{"compound": "a-Si0.7B0.25Zr0.05OxNy (N/(N+O) = 0.55)", "method": "r2SCAN+rVV10", "remark": "a learned potential made the glass", "density [g cm⁻³]": 2.803, "elastic modulus (E) [GPa]": 151.762, "mean coordination of the cations": 3.836, "avg. bond length [Å]": 1.677, "energy of formation ΔEf [eV atom⁻¹]": -1.799}
{"compound": "amorphous Sb32Ge19Se49", "method": "r2SCAN+rVV10", "remark": "a learned potential made the glass", "density [g cm⁻³]": 5.135, "elastic modulus (E) [GPa]": 24.208, "average coordination number": 2.773, "avg. bond length [Å]": 2.596, "energy of formation ΔEf [eV atom⁻¹]": -0.118}
{"compound": "a-Hf0.87Zr0.13O2", "method": "r2SCAN+rVV10", "remark": "a learned potential made the glass", "density [g cm⁻³]": 8.921, "elastic modulus (E) [GPa]": 148.865, "mean coordination of the cations": 6.470, "avg. bond length [Å]": 2.113, "energy of formation ΔEf [eV atom⁻¹]": -3.712}
{"compound": "a-Sb0.6Se0.4", "method": "r2SCAN+rVV10", "remark": "a learned potential made the glass", "density [g cm⁻³]": 5.696, "elastic modulus (E) [GPa]": 26.465, "average coordination number": 2.750, "avg. bond length [Å]": 2.760, "energy of formation ΔEf [eV atom⁻¹]": -0.065}
{"compound": "a-Y0.38Zn0.36Si0.26O1.45", "method": "r2SCAN+rVV10", "remark": "a learned potential made the glass", "density [g cm⁻³]": 4.56}
{"compound": "a-Ta0.9Zr0.1O2.45", "method": "r2SCAN+rVV10", "remark": "a learned potential made the glass", "density [g cm⁻³]": 7.440, "elastic modulus (E) [GPa]": 100.594, "mean coordination of the cations": 5.776, "avg. bond length [Å]": 1.981, "energy of formation ΔEf [eV atom⁻¹]": -3.086}
{"compound": "amorphous As17Se53Te30", "method": "r2SCAN+rVV10", "remark": "a learned potential made the glass", "density [g cm⁻³]": 4.834, "elastic modulus (E) [GPa]": 16.268, "average coordination number": 2.226, "avg. bond length [Å]": 2.526, "energy of formation ΔEf [eV atom⁻¹]": 0.051}
{"compound": "a-Zn0.66Ga0.34O1.17", "method": "r2SCAN+rVV10", "remark": "a learned potential made the glass", "density [g cm⁻³]": 5.333, "elastic modulus (E) [GPa]": 91.085, "mean coordination of the cations": 4.241, "avg. bond length [Å]": 1.949, "energy of formation ΔEf [eV atom⁻¹]": -1.711}
{"compound": "a-Sb49Te51", "method": "r2SCAN+rVV10", "remark": "a learned potential made the glass", "density [g cm⁻³]": 5.92}
{"compound": "a-Si0.62Al0.31Y0.07O1.81", "method": "a learned potential", "density [g cm⁻³]": 2.542, "atomic number density ρ0 [atoms/nm³]": 70.547, "average cation CN": 4.236}
{"compound": "a-As8Ge33Te59", "method": "r2SCAN+rVV10", "remark": "a learned potential made the glass", "density [g cm⁻³]": 5.373, "elastic modulus (E) [GPa]": 23.818, "average coordination number": 2.760, "avg. bond length [Å]": 2.654, "energy of formation ΔEf [eV atom⁻¹]": 0.059}
{"compound": "B12C8Fe68Ni12 metallic glass", "method": "r²SCAN", "remark": "a learned potential made the glass", "density [g cm⁻³]": 7.490, "average coordination number": 11.935, "avg. bond length [Å]": 2.459, "energy of formation ΔEf [eV atom⁻¹]": 0.103}
{"compound": "amorphous Ge9Se80S11", "method": "r2SCAN+rVV10", "remark": "a learned potential made the glass", "density [g cm⁻³]": 3.979, "elastic modulus (E) [GPa]": 11.590, "average coordination number": 2.187, "avg. bond length [Å]": 2.336, "energy of formation ΔEf [eV atom⁻¹]": 0.009}
{"compound": "a-As40Se15Te45", "method": "r2SCAN+rVV10", "remark": "a learned potential made the glass", "density [g cm⁻³]": 5.178, "elastic modulus (E) [GPa]": 18.509, "average coordination number": 2.453, "avg. bond length [Å]": 2.601, "energy of formation ΔEf [eV atom⁻¹]": 0.082}
{"compound": "a-Si0.5Sr0.27Al0.23O1.615", "method": "r2SCAN+rVV10", "remark": "a learned potential made the glass", "density [g cm⁻³]": 3.17}
{"compound": "a-Hf0.46La0.39Ta0.15O1.88", "method": "r2SCAN+rVV10", "remark": "a learned potential made the glass", "density [g cm⁻³]": 7.91}